Ti at the Σ11 (332) symmetric tilt grain boundary about [1-10] in bcc Mo (areal solute density 1/0.93 nm⁻²) was studied in r²SCAN (remark: only its sign was checked against measurements), where its Rice-Wang change in the work of separation per solute atom (negative if embrittling) (solute left where the cleavage finds it) equals -0.05 eV and its change in the work of separation per area (solute left where the cleavage finds it) equals -0.01 J/m².

Within r²SCAN, Cl at the Σ7 twist grain boundary on the (111) plane of fcc Cu (areal solute density 1/1.16 nm⁻²) (remark: only its sign was checked against measurements) is found to have a Rice-Wang change in the work of separation per solute atom (negative if embrittling) (solute at its most stable site on either fracture surface) of -3.21 eV and a change in the work of separation per area (solute at its most stable site on either fracture surface) of -0.44 J/m².